First-principles data

- NbTi2C3 (space group P-3m1), (10-10) surface, 5.3 Å film: HSE06 vacuum work function 3.91 eV
- VOF (001) surface (space group No. 92), slab thickness = 4.6 Å: PBEsol vacuum work function 3.42 eV
- HfZr5In4 (space group P4/mmm), (110) surface, 8.8 Å film: WC vacuum work function 3.56 eV
- NaCl-type NpAs (001) surface, slab thickness = 5.7 Å: PBEsol+SOC vacuum work function 4.15 eV
- Ca2Ag (space group I4/mcm), (101) surface, 12.2 Å film: LDA vacuum work function 2.07 eV
- BaGa2Ge2 (110) surface (space group No. 63), slab thickness = 12.2 Å: HSEsol vacuum work function 3.11 eV
- Hf4Rh3Zn (100) surface (space group No. 139), slab thickness = 4.6 Å: HSE06 vacuum work function 3.98 eV
- MgZr4Cu (110) surface (space group No. 123), slab thickness = 8.8 Å: r2SCAN+D3(BJ)+SOC vacuum work function 3.56 eV
- CaLa2Pt2PdSn3 (space group Amm2), (110) surface, 7.9 Å film: PBEsol vacuum work function 3.11 eV
- AgIn5, (010) thin film, thickness ≈ 13 Å, Ga substituted for the outermost In: PBEsol vacuum work function 4.46 eV
- Sr2ZnAl3 (010) surface (space group No. 8), slab thickness = 4.7 Å: r2SCAN vacuum work function 3.14 eV
- SrHfPt (100) surface (space group No. 129), slab thickness = 4.7 Å: r2SCAN vacuum work function 2.36 eV
- MgPd5Al4 (space group P4/mmm), (110) surface, 4.3 Å film: rev-vdW-DF2 vacuum work function 4.54 eV
- Ir5Pd (space group P-3m1), (10-10) surface, 4.7 Å film: PBEsol vacuum work function 5.39 eV
- TiIrZnGa (110) surface (space group No. 216), slab thickness = 6.5 Å: WC vacuum work function 4.41 eV
- NbNiCuAl (110) surface (space group No. 216), slab thickness = 6.3 Å: HSE06 vacuum work function 4.60 eV
- Sn2HgS3 (100) surface (space group No. 139), slab thickness = 5.9 Å: r2SCAN+SOC vacuum work function 4.65 eV
- WRh3 (100) surface (space group No. 139), slab thickness = 9.5 Å: r2SCAN vacuum work function 4.85 eV
- V2MoSi (110) surface (space group No. 40), slab thickness = 5.8 Å: r2SCAN+D3(BJ) vacuum work function 4.07 eV
- YAgSi (space group Pnma), (100) surface, 14.1 Å film: v2-sregTM vacuum work function 2.44 eV
- Ru3CuAl8 (010) surface (space group No. 71), slab thickness = 4.2 Å: PBEsol vacuum work function 3.80 eV
- ZrCoPt2 (space group I4/mmm), (100) surface, 5.8 Å film: r2SCAN+rVV10 vacuum work function 4.48 eV
- Rh3CoGa4 (110) surface (space group No. 123), slab thickness = 10.5 Å: r2SCAN (remark: doubtful) vacuum work function 4.79 eV
- ordered Zr0.25Ti0.75Se2, neutral missing Se atom (next to 2 Ti and 1 Zr) in a sheet, 36-atom simulation cell: r2SCAN vacuum work function 5.17 eV
- Au2Ag7 (10-10) surface (space group No. 189), slab thickness = 6.9 Å: HSE12s (remark: doubtful) vacuum work function 4.60 eV
- Sc6TaO12 (10-11) surface (space group No. 148), slab thickness = 11.8 Å: GAM vacuum work function 6.53 eV
- Zr2Si (100) surface (space group No. 139), slab thickness = 5.8 Å: HSE06 vacuum work function 3.40 eV
- Fe5Co3PdNi (110) surface (space group No. 99), slab thickness = 7.6 Å: PBEsol vacuum work function 4.85 eV
- Fe3Ga2 (11-20) surface (space group No. 166), slab thickness = 8.1 Å: LDA vacuum work function 5.02 eV
- Ca2PdAl3 (space group P63/mmc), (10-10) surface, 9.7 Å film: HSE06 vacuum work function 3.02 eV
- BaIrNiSi2 (100) surface (space group No. 119), slab thickness = 6.0 Å: HSE06 vacuum work function 3.19 eV
- NbWMo, (110) thin film, thickness ≈ 8 Å, indexed as {10-10} in the underlying hexagonal cell, Al substituted for the outermost W: HSE06 vacuum work function 3.96 eV